Relaxed structures from a DFT study of the aqueous cleavage of the Si-N bond of Si(OSi(OH)3)(OH)2-NHSiH3 (a cluster model of nitride with silica on it) by H2PO4⁻; 3 further explicit waters

They can include metastable forms and fragments. Learned potentials proposed many of the starting structures.

The reactants' complex (17 H, 1 N, 13 O, 1 P and 3 Si atoms, charge -1, singlet), relaxed in B3LYP-D4 in a continuum of water:
35
pbc="F F F"
O 1.399 -1.735 -0.392
Si 0.618 -1.678 1.05
O 1.349 -0.721 2.142
O 0.65 -3.177 1.699
O -0.908 -1.162 0.81
Si -1.999 -0.235 0.015
O -2.18 1.187 0.812
O -1.494 0.059 -1.514
N -3.437 -1.15 0.032
Si -3.612 -2.829 0.429
O 3.141 1.328 -0.207
P 1.894 1.794 -1.069
O 1.125 0.605 -1.589
O 2.498 2.492 -2.388
O 1.158 2.813 -0.244
O -1.461 3.395 -0.489
O 4.091 -1.098 -0.556
O 0.31 1.75 2.165
H 1.312 -0.898 -0.932
H 1.012 0.218 2.198
H 0.402 -3.929 1.142
H -1.986 2.023 0.298
H -0.553 0.365 -1.611
H -4.3 -0.66 -0.207
H -3.406 -3.101 1.876
H -2.637 -3.662 -0.319
H -4.991 -3.237 0.064
H 3.54 0.429 -0.427
H 2.974 3.321 -2.212
H -0.484 3.219 -0.49
H -1.723 3.38 -1.422
H 3.218 -1.549 -0.501
H 4.431 -1.306 -1.439
H -0.619 1.563 1.921
H 0.669 2.185 1.355

The products' complex (17 H, 1 N, 13 O, 1 P and 3 Si atoms, charge -1, singlet), relaxed in B3LYP-D4 in a continuum of water:
35
pbc="F F F"
O 1.386 -2.926 -2.38
Si 0.563 -1.659 -1.756
O -0.886 -2.275 -1.348
O 0.457 -0.45 -2.844
O 1.345 -1.103 -0.425
Si 1.19 -0.132 0.871
O 0.933 -0.961 2.233
O 2.534 0.77 1.06
N -1.29 -2.47 1.768
Si -2.744 -1.645 2.282
O -0.126 0.837 0.61
P -0.559 1.974 -0.436
O -2.013 1.808 -0.747
O -0.383 3.325 0.377
O 0.403 1.918 -1.604
O 1.881 3.458 1.729
O 3.099 1.863 -1.292
O -2.966 -0.645 -1.322
H 2.314 -2.798 -2.627
H -1.683 -1.667 -1.361
H 0.433 0.474 -2.469
H 0.121 -1.562 2.181
H 2.905 1.135 0.204
H -1.159 -3.398 2.179
H -2.78 -1.71 3.763
H -2.666 -0.237 1.838
H -3.998 -2.242 1.749
H -2.627 0.268 -1.117
H 0.499 3.426 0.854
H 2.555 4.017 1.31
H 2.217 2.541 1.631
H 3.451 1.252 -1.957
H 2.134 1.948 -1.502
H -1.178 -2.561 0.751
H -3.362 -0.573 -2.203

An intermediate (17 H, 1 N, 13 O, 1 P and 3 Si atoms, charge -1, singlet), relaxed in B3LYP-D4 in a continuum of water:
35
pbc="F F F"
O -1.976 1.182 -1.475
Si -1.427 -0.358 -1.591
O -0.258 -0.438 -2.716
O -2.696 -1.255 -2.124
O -0.955 -0.952 -0.148
Si 0.127 -0.519 1.05
O -0.476 0.244 2.396
O 1.667 -1.143 1.025
N -0.4 -2.241 1.931
Si -0.658 -3.63 0.813
O 2.022 3.001 0.477
P 0.612 2.49 0.362
O -0.343 2.869 1.482
O 0.601 0.937 0.193
O 0.038 3.016 -1.048
O 2.326 0.25 -2.52
O -2.893 2.16 0.82
O 3.47 0.748 -0.057
H -2.426 1.471 -0.629
H 0.675 -0.143 -2.539
H -2.579 -2.214 -2.189
H -0.483 1.224 2.309
H 2.337 -0.529 0.655
H -1.265 -2.056 2.452
H -0.452 -4.868 1.601
H -2.047 -3.577 0.323
H 0.33 -3.568 -0.279
H -2.002 2.466 1.134
H 0.298 -2.463 2.649
H 2.758 0.429 -1.65
H 2.469 1.056 -3.038
H -3.16 1.476 1.453
H -0.726 2.465 -1.348
H 4.428 0.845 0.046
H 3.067 1.624 0.179
